Simulation summary

Calculations on γ′-GaSe (R-3m) (at 1 GPa) with r2SCAN0 yield a theoretical lowest direct band-gap energy E_dir of 2.554 eV. In the lab, GaSe (phase not stated) at ambient pressure shows a smallest direct gap of 2.13 eV (single crystal, 10 K, direct, at zone centre, n=1 exciton energy plus binding energy, excitonic reflection spectrum).